Simulation summary

F$_4$NiSn (C2/c) | hybrid DFT (HSE06) | theoretical least direct gap: 4.31 eV | density: 5.18 g/cm³ | energy above competing phases: 39 meV/atom
GaO$_3$Sc (C2/m) | DFT (r2SCAN) | theoretical least direct gap: 4.19 eV
NbSeF9 (R3) | hybrid DFT (HSE06) | theoretical least direct gap: 7.05 eV
Ca$_2$GaGeN (P2$_1$/m) | hybrid DFT (HSE06) | theoretical least direct gap: 1.29 eV | theoretical band gap with spin-orbit coupling: 0.41 eV